Computed values

| Crystal | Case | Method | Remark | Result |
|---|---|---|---|---|
| substrate-free ZrO2 film 6 cation layers thick, cut parallel to the (101) plane of the tetragonal P42/nmc crystal | hkl in the 3.6 × 3.6 × 5.2 Å setting, 1×2 supercell, unpassivated, 1 Si-substituted Zr sites per 91 Å² cell, dopants in the centre of the film | PBEsol on r²SCAN+rVV10 geometries | not checked against measurements | solution energy (taking up α-cristobalite and giving off monoclinic ZrO2) 0.788 eV per Si; magnitude of the change on doping in the vacuum-level step 0.01 eV |
| vacuum-separated HfO2 (010) slab containing 6 cation planes and constructed from the non-centrosymmetric orthorhombic structure (space group Pca2_1) | spontaneous polarization along c, 2×1 cell, bare surfaces, 1 Hf replaced by Si per 53 Å² cell, dopants at the slab centre | r²SCAN on r²SCAN+rVV10 geometries | not checked against measurements | solution energy (taking up α-cristobalite and giving off monoclinic HfO2) 1.077 eV per Si |